an O vacancy near the interface of amorphous Al2O3 on β-Ga2O3(-201), 6.0 Å into the β-Ga2O3 from interface 2, at a site bonded to 4 Ga | HSE06 (remark: one site in one model; a metastable level; this method missed its lab check) | vertical level above valence band of β-Ga2O3 (charge +1 to +2): 2.95 eV | ionic relaxation energy in charge state +2 after a vertical transition from charge state +1: 1.13 eV | offset ΔQ of the potential energy minima in the configuration coordinate diagram, +2/+1: 3.0 amu^½ Å